When Li2GeS3 (Cc) is calculated with HLE16 (remark: doubtful), the hole effective mass (harmonic mean over directions) is 1.489 m0.
We ran DFT-PBEsol on Tl2PdHgBr6 (C2/m) (remark: doubtful: two programs disagree under PBEsol) and found that its hole effective mass (harmonic mean over directions) is 0.977 m0.
We ran DFT-r2SCAN on Ba2SrAs2 (P-3m1) and found that its hole effective mass (harmonic mean over directions) is 0.425 m0, its Hill shear modulus is 12.80 GPa, its aggregate Young's modulus Y (VRH) is 34.02 GPa, its elastic stiffness c11 is 53.13 GPa, its elastic stiffness c12 is 30.66 GPa and its elastic stiffness c13 is 23.59 GPa.
We ran EV93 on KAgAcScSe4 (P2/m) (remark: doubtful) and found that its hole effective mass (harmonic mean over directions) is 0.473 m0.
When SrFe$_{2}$S$_{4}$ (I4/m, tetragonal) is calculated with HSE03 (remark: doubtful), the hole effective mass (harmonic mean over directions) is 1.298 m0.
When CsMgN$_{3}$O$_{6}$ (R3, rhombohedral) is calculated with DFT-r2SCAN (remark: doubtful), the hole effective mass (harmonic mean over directions) is 4.534 m0.
When CdSiF6 (R-3) is calculated with DFT-r2SCAN (remark: doubtful), the hole effective mass (harmonic mean over directions) is 2.674 m0.
We ran DFT (LDA) on BiSbS$_{2}$Te (Cm, monoclinic) (remark: doubtful) and found that its hole effective mass (harmonic mean over directions) is 0.205 m0.
When Ca$_{2}$VO$_{3}$ (Immm, orthorhombic) is calculated with BLYP (remark: doubtful), the hole effective mass (harmonic mean over directions) is 4.338 m0.
We ran mTASK on PNO$_{2}$Cl$_{6}$ (C2/m, monoclinic) (remark: doubtful) and found that its hole effective mass (harmonic mean over directions) is 3.018 m0.
When ordered In$_{0.5}$Al$_{0.5}$S (C2/c, monoclinic) is calculated with SG4 (remark: doubtful: the gap is so narrow that the bands may be inverted), the hole effective mass (harmonic mean over directions) is 0.471 m0.
When Cu$_{2}$CdSiSTe$_{2}$Se (Cm, monoclinic) is calculated with DFT-PBEsol (remark: doubtful: the gap is so narrow that the bands may be inverted), the hole effective mass (harmonic mean over directions) is 0.207 m0.